Simulation summary

Task: estimate the PBE+D3(BJ) result for N substituting for O (next to 3 Sn) in HfSnO4 (P-3m1) (1 in 16) (remark: doubtful).
Answer: largest on-site spin moment 0.522 μ_B

Q: What does r2SCAN+D4 give for a sheet of Al2SeS (R3m) (1 layer)?
A: The electron affinity is 3.92 eV.